DFT results

formula	space group	system	theory	site-projected magnetic moment at the solute, μ$_{solute}$ [Bohr magnetons]	defect-induced change in total magnetic moment [Bohr magnetons]
body-centered cubic tungsten	-	manganese on a lattice site complexed with a vacancy, at the lowest point of the migration energy curve	RPBE	2.5	2.1
Co	Fm-3m	Re on Co's site	RPBE	-0.1	-2.8